Simulation summary

Formula  Symmetry  System  Functional  Remark  Adsorption energy per Cl atom (against ½ Cl2, negative if bound, without zero-point energy) [eV]
Ag  #225  substrate-free layer, 1.19 nm thick, parallel to the (111) plane, slab of 5 atomic layers, ordered Cl adlayer (6.9 atoms/nm²) on the top surface  RPBE on rescaled r2SCAN geometries  not checked against measurements; the adsorbed atoms are so close that they probably repel and overlap  -0.80
NbP  #109  substrate-free layer, 1.09 nm thick, parallel to the (112) plane, asymmetric slab of 10 atomic layers, ordered Cl adlayer (3.4 atoms/nm²) on the Nb-terminated top surface  RPBE on rescaled r2SCAN geometries  not checked against measurements  -2.82
Pt  #225  substrate-free layer, 1.13 nm thick, parallel to the (111) plane, slab of 5 atomic layers, ordered Cl adlayer (7.5 atoms/nm²) on the top surface  RPBE on rescaled PBEsol geometries  not checked against measurements; the adsorbed atoms are so close that they probably repel and overlap  -0.59
NiSi  #62  substrate-free layer, 1.28 nm thick, parallel to the (100) plane, 20 atomic planes, both surfaces ending in Si 0.87 Å above the adjacent Ni plane as cut, ordered Cl overlayer adsorbed on the upper surface at a coverage of 5.4 atoms nm⁻²  r2SCAN  not checked against measurements  -2.34